First-principles data

1. KCaClBr2 (Cmcm): SevenNet-0 (machine-learned potential) frequency of the lowest Γ-point optical mode (negative values denote imaginary frequencies) 34.91 cm⁻¹
2. rhombohedral Ga2Zn2Ca2Ba (R-3m, No. 166): PBEsol frequency of the lowest Γ-point optical mode (negative values denote imaginary frequencies) 58.98 cm⁻¹
3. orthorhombic ordered In0.8Al0.2As0.2Sb0.8 (Imm2, No. 44): SevenNet-0+D3(BJ) (machine-learned potential) frequency of the lowest Γ-point optical mode (negative values denote imaginary frequencies) 29.82 cm⁻¹
4. monoclinic AgNaF2 (C2/m, No. 12): SevenNet-l3i5 (machine-learned potential) frequency of the lowest Γ-point optical mode (negative values denote imaginary frequencies) 83.26 cm⁻¹
5. orthorhombic PtTa5 (Cmmm, No. 65): PBEsol frequency of the lowest Γ-point optical mode (negative values denote imaginary frequencies) 81.69 cm⁻¹
6. PbCd2SeTe2 (Cm): PET-OMat-S+D3(BJ) (machine-learned potential) frequency of the lowest Γ-point optical mode (negative values denote imaginary frequencies) 18.14 cm⁻¹
7. VSnO2 (R-3m): PBEsol frequency of the lowest Γ-point optical mode (negative values denote imaginary frequencies) 55.37 cm⁻¹
8. monoclinic AgYSrSe3 (P21/m, No. 11): PBEsol frequency of the lowest Γ-point optical mode (negative values denote imaginary frequencies) 46.78 cm⁻¹
9. rhombohedral VLiSe2 (R3m, No. 160): PBEsol frequency of the lowest Γ-point optical mode (negative values denote imaginary frequencies) 152.7 cm⁻¹
10. Rb4SSe (R-3m): PBEsol frequency of the lowest Γ-point optical mode (negative values denote imaginary frequencies) 43.83 cm⁻¹
11. orthorhombic IrV2Ti (Ama2, No. 40): PET-OMAD-S (machine-learned potential) frequency of the lowest Γ-point optical mode (negative values denote imaginary frequencies) 130.6 cm⁻¹
12. BaVNiP2 (I-4m2): PBEsol frequency of the lowest Γ-point optical mode (negative values denote imaginary frequencies) 91.43 cm⁻¹